Calculated properties

Within r²SCAN, CdZn₃O₄ [Pmn2₁] is found to have an a-axis lattice constant of 6.656 Å, a b-axis lattice constant of 5.757 Å and a unit cell dimension c of 5.339 Å. Within r²SCAN, Hf substituting for Cr (14-fold site) in Cr [Pm-3n] (1 in 32) is found to have an a-axis lattice constant of 4.546 Å, an average distance from the dopant site to its 14 nearest neighbors of 2.709 Å and a relative change in mean atomic volume of 2.524 %. S-site P (PS) (site 1 of 2) in CrS₂ [R3m] (1 of 32 replaced) was studied in rVV10, where its a-axis lattice constant equals 3.088 Å, its unit cell dimension c equals 18.04 Å, its average distance from the dopant site to its 3 nearest neighbors equals 2.348 Å and its relative change in mean atomic volume equals -0.596 %. Within r²SCAN, Co substituting for Ti in TiCr2 [Fd-3m] (1 in 8) is found to have an a-axis lattice constant of 6.792 Å, an average distance from the dopant site to its 16 nearest neighbors of 2.834 Å and a relative change in mean atomic volume of -1.370 %. Ta₅Te₂ [I4/mmm] was studied in r2SCAN+D3(BJ), where its a-axis lattice constant equals 3.436 Å, its unit cell dimension c equals 24.79 Å, its D_calc equals 13.16 g/cc, its avg. NN distance r_NN equals 2.870 Å and its mean interlayer distance equals 12.39 Å. Sn-site Al (AlSn) in In₆Sn [R3̄] (1 of 5 replaced) was studied in GGA-PBEsol, where its a-axis lattice constant equals 14.00 Å, its unit cell dimension c equals 3.184 Å, its average distance from the dopant site to its 8 nearest neighbors equals 3.020 Å and its relative change in mean atomic volume equals -1.069 %. Within HSE, RbTlIn₂Cl₄ [P2/m] is found to have an a-axis lattice constant of 7.989 Å, a b-axis lattice constant of 4.619 Å and a unit cell dimension c of 7.992 Å. Au substituting for Cu (next to 2 Ag, 6 Cu and 4 Pd) in Pd2AgCu5 [I4/mmm] (1 in 20) was studied in r²SCAN, where its a-axis lattice constant equals 5.424 Å, its unit cell dimension c equals 7.252 Å, its average distance from the dopant site to its 12 nearest neighbors equals 2.716 Å and its relative change in mean atomic volume equals 1.648 %.